First-principles data

With r2SCAN, we obtain for BaInOsO₆ [P312] a closest Os–O contact distance of 1.88 Å, a closest In–O contact distance of 2.15 Å and a closest Ba–O contact distance of 2.73 Å.
With r2SCAN, we obtain for CrCmPoO6 [P-31c] an effective mass of holes in the a–b plane of 2.1 m₀ and a c-axis hole effective mass of 2.2 m₀.
With r2SCAN, we obtain for ordered Ta₀.₅Nb₁.₅Ga [Cmmm] an ε″ (interband, 3 eV) of 19 and an ε″ (interband, 5 eV) of 11.
Calculations on KVPO₄·H₂O [Pmn2₁] with HSE06 yield a calculated min. direct gap of 3.79 eV.